Simulation summary

According to r2SCAN, from the optical spectrum, tetragonal Sc<sub>4</sub>Bi<sub>2</sub>O (I4/mmm, no. 139) has a free-carrier plasma energy of 2.42 eV.

According to r2SCAN, from the optical spectrum, antiperovskite Mn<sub>3</sub>RhN has a free-carrier plasma energy of 3.38 eV.

According to r2SCAN, from the optical spectrum, cubic Y<sub>4</sub>MnGa<sub>12</sub> (Im-3m, no. 229) has a free-carrier plasma energy of 3.97 eV.

At the r2SCAN, from the optical spectrum level, orthorhombic Ti<sub>3</sub>Au (Cmcm, no. 63) shows a free-carrier plasma energy of 1.88 eV.

At the r2SCAN, from the optical spectrum level, orthorhombic Nb<sub>4</sub>SnC<sub>2</sub> (Cmcm, no. 63) shows a free-carrier plasma energy of 3.10 eV.

According to r2SCAN, from the optical spectrum, rhombohedral Hf<sub>3</sub>Fe<sub>8</sub>Ga (R3m, no. 160) (wavelength: 633, thickness: 10) has a free-carrier plasma energy of 2.74 eV.

According to r2SCAN, from the optical spectrum, tetragonal Zr<sub>2</sub>N (P4<sub>2</sub>/mnm, no. 136) has a free-carrier plasma energy of 3.98 eV.

According to r2SCAN, from the optical spectrum, orthorhombic Zr<sub>3</sub>AlO (Cmcm, no. 63) has a free-carrier plasma energy of 3.61 eV.

According to r2SCAN+rVV10, from the optical spectrum, orthorhombic PbHgSe (Cmme, no. 67) has a free-carrier plasma energy of 2.85 eV.

At the r2SCAN, from the optical spectrum level, rhombohedral Hf<sub>2</sub>CuAl<sub>3</sub> (R-3m, no. 166) shows a free-carrier plasma energy of 3.77 eV.

According to r2SCAN, from the optical spectrum, rhombohedral Ta<sub>5</sub>W<sub>2</sub> (R-3m, no. 166) has a free-carrier plasma energy of 6.49 eV.

According to r2SCAN, from the optical spectrum, hexagonal Sc<sub>3</sub>Pt<sub>2</sub>In<sub>3</sub> (P-62m, no. 189) has a free-carrier plasma energy of 4.22 eV.

According to r2SCAN+rVV10, from the optical spectrum, tetragonal Ti<sub>2</sub>Ni<sub>2</sub>Sn (P4<sub>2</sub>/mnm, no. 136) has a free-carrier plasma energy of 1.95 eV.

At the r2SCAN, from the optical spectrum level, tetragonal Sc<sub>5</sub>Pt<sub>2</sub>Bi (I4/mcm, no. 140) shows a free-carrier plasma energy of 1.84 eV.

According to r2SCAN, from the optical spectrum, Ti5CoSb2 (I4/mcm) has a free-carrier plasma energy of 2.18 eV.

According to r2SCAN, from the optical spectrum, ScHfSi2 (Amm2) has a free-carrier plasma energy of 3.58 eV.